PtCoO₂ (011̄2) (R3̄m)/ZrO₂ (111̄) (P2₁/c) / r2SCAN+rVV10 with HSE06 band edges (remark: this method failed a lab check: a barrier's change between two metals on one substrate) / n-type SBH 2.12 eV / p-type SBH 3.09 eV
Pt (110) (Fm3̄m)/PbZrO₃ (100) (Pbam) / r2SCAN+rVV10 with HSE06 band edges (remark: this method failed a lab check: a barrier's change between two metals on one substrate) / n-type SBH 2.46 eV / p-type SBH 1.07 eV
Os (0001) bonded to β-gallia-structured Ga₂O₃ (010) / r2SCAN+rVV10 with HSE06 band edges / n-type SBH 1.13 eV
ZrMo₂ (100) (Fd3̄m)/MgSb₂O₆ (001) (P4₂/mnm), coincidence cell 2 / r2SCAN+rVV10 with HSE06 band edges (remark: this method failed a lab check: a barrier's change between two metals on one substrate) / n-type SBH 0.114 eV / p-type SBH 3.16 eV
LuMg (100) (Pm3̄m)/AlN (101̄0) (P6₃mc), coincidence cell 2 / r2SCAN+rVV10 with HSE06 band edges (remark: this method failed a lab check: a barrier's change between two metals on one substrate) / n-type SBH 2.31 eV / p-type SBH 3.33 eV
NbSi2 on CdS(0001) / r2SCAN with HSE06 band edges (remark: this method failed a lab check: a barrier's change between two contacts on one III–V crystal; this method failed a lab check: a barrier's change between two nitrides or other such compounds on Si or Ge) / n-type SBH -0.177 eV / p-type SBH 2.34 eV
Lu/CdSe (0001) Schottky junction / r2SCAN with HSE06 band edges (remark: this method failed a lab check: a barrier's change between two contacts on one III–V crystal; this method failed a lab check: a barrier's change between two nitrides or other such compounds on Si or Ge) / n-type SBH -0.420 eV / p-type SBH 1.83 eV
P-62m TaN(11-20) on Pm-3m BaZrO3(100) / r2SCAN+rVV10 with HSE06 band edges (remark: this method failed a lab check: a barrier's change between two metals on one substrate) / n-type SBH 2.09 eV / p-type SBH 2.59 eV
Ta (110) (Im3̄m)/CdF₂ (110) (Fm3̄m), coincidence cell 2 / r2SCAN+rVV10 with HSE06 band edges (remark: this method failed a lab check: a barrier's change between two metals on one substrate) / n-type SBH -0.00696 eV / p-type SBH 5.23 eV
Ru₄Si₃ (001) (Pnma)/CaF₂ (110) (Fm3̄m) / r2SCAN+rVV10 with HSE06 band edges (remark: this method failed a lab check: a barrier's change between two metals on one substrate) / n-type SBH 3.48 eV / p-type SBH 6.01 eV
Yb₃Ge₅/CdSe (0001) Schottky junction / r2SCAN with HSE06 band edges (remark: this method failed a lab check: a barrier's change between two contacts on one III–V crystal; this method failed a lab check: a barrier's change between two nitrides or other such compounds on Si or Ge) / n-type SBH -0.561 eV / p-type SBH 1.98 eV
Pd (111) bonded to LiF (001) / r2SCAN+rVV10 with HSE06 band edges / n-type SBH 6.94 eV